With B3LYP-D4/C-PCM with no outer waters, we obtain for aqueous [LaF2(OH)(H2O)5] (distorted square antiprismatic, singlet) a min. bond length (La-F) of 2.307 Å, a d_max(La–F) of 2.312 Å, a r(La-OH) of 2.553 Å, a d_min(La–OH2) of 2.683 Å and a La–H2O bond length (max) of 2.947 Å.